Within RPBE//rev-vdW-DF2, CH3C(O)2CHC(CH2)O* + O* → CH3C(O)2CHC(CH)O* + OH* on Ru(10-11) (remark: close to its periodic image, so may depend on the cell's size) is found to have an E_a relative to separately adsorbed reactants of 1.82 eV.
Within GGA-PBEsol, a substitutional Hf dopant (Hf_Au) in Au (remark: this method missed its lab check) is found to have a ΔE^f (hydrostatic, ΔV/V_0 = -1.5%) of 48 meV, a ΔE^f (hydrostatic, ΔV/V_0 = +1.5%) of -46 meV, a change in defect formation energy at -2% biaxial strain in the (111) plane of -7 meV, a change in defect formation energy at +2% biaxial strain in the (111) plane of -74 meV, a formation energy change ΔE_form (uniaxial stress ∥ [100], -1% strain) of -2 meV and a formation energy change ΔE_form (uniaxial stress ∥ [100], +1% strain) of -7 meV.
Within r2SCAN on r2SCAN+rVV10 geometries, 2H-MoSe2 (space group P63/mmc) with Re replacing 3.12% of the Mo atoms (5.0×10²⁰ cm⁻³) (bulk layered crystal, periodic array of neutral dopants, at the undoped r2SCAN+rVV10 lattice, no spin-orbit coupling) (remark: the same calculation in HSE06 missed its lab check; the mass is rough, as the band is strongly mixed; the sampled k-points may miss some valleys) is found to have an electron optical effective mass of 0.704 m_0 and an ω_p (unscreened) of 0.994 eV.
Within r2SCAN + T-matrix and Boltzmann transport, a N-for-O substitution (N_O) in ZnO (charge -1, no free-carrier scattering, 1e20 defects/cm³, averaged over directions) (remark: this method missed its lab check on dopants that give free carriers; the defect's scattering is probably a little low) is found to have a phonon heat conductivity at a temperature of 200 K of 75.7 W/(m·K), a phonon heat conductivity at a temperature of 400 K of 31.7 W/(m·K) and a phonon heat conductivity at a temperature of 600 K of 19.2 W/(m·K).
the gas-phase insertion SiH2Cl2 + SiH2 → SiH2ClSiH2Cl was studied in ωB97X-D3(BJ), where its length of the reacting Si–Cl bond in the first reactant equals 2.04 Å, its Si-Cl Mayer BO (reacting bond, reactant 1) equals 1.18 and its Hirshfeld charge of Si in the first reactant equals 0.35 e.
Within ωB97X-D3(BJ), gaseous AlMe2(OMe)⁺ (doublet, cation of: methoxodimethylaluminium) is found to have a shortest central atom–ligand distance d(Al–C) of 1.935 Å, a largest Al–C separation between centre and ligand of 2.188 Å, an aluminum–oxygen distance of 1.616 Å, an angle C-Al-C of 105 degrees, a narrowest C–Al–O angle of 110 degrees and a max. bond angle C-Al-O of 146 degrees.
Within rev-vdW-DF2, NiCp2 adsorbed on Ni/Si-terminated NiSi(111) precovered with 2.6 Si per nm² (1.54 nm² cell) is found to have a q_Bader(ads) of -1.01 e, an adsorption-induced work function shift Δφ of -0.46 eV and a largest harmonic frequency of the adsorbed species of 3158 cm-1.
an unsupported (111) nanosheet comprising 5 cationic layers of m-ZrO2 (P21/c) (with 6 H2O taken up on each face per 49 Å² cell) was studied in LDA on r2SCAN+rVV10 geometries (remark: not checked against measurements), where its relative energy (references: bulk monoclinic P21/c and free H2O, 0 K) equals -385.8 meV per cation.
Within HSE06 on r2SCAN+rVV10 geometries, zb-AlN:Y with Y on 8.33% of cation sites (stress-free, one quasi-random Al44Y4N48 cell) (remark: not checked against measurements) is found to have a valence-band-edge shift from the wurtzite phase, referenced to the anions of 0.09 eV and a conduction-band offset relative to the wurtzite phase, aligned at the anions of -0.92 eV.
the gas-phase dissociative ionization e⁻ + W(OMe)2 → W(OMe) + OCH3⁺ (rearranged) + 2 e⁻ was studied in r2SCAN-D4//ωB97X-D3(BJ) (remark: not checked against measurements; a ground state's spin is unsure), where its minimum energy thermochemically required for the reaction at 0 K equals 12.46 eV.
Within r2SCAN+rVV10//rev-vdW-DF2, Hf2Si (space group I4/mcm, #140) (remark: not checked against measurements) is found to have a Δ_fG at T = 200 °C within the harmonic approximation of -0.791 eV/atom, a Δ_fG at T = 300 °C within the harmonic approximation of -0.786 eV/atom and a Δ_fG at T = 400 °C within the harmonic approximation of -0.782 eV/atom.
the gas-phase reaction SiF3(NHMe) → SiHF3 + HN=CH2 was studied in CCSD(T)//PBE0-D3(BJ) (remark: not checked against measurements), where its reaction enthalpy at 298 K equals 177.4 kJ mol⁻¹.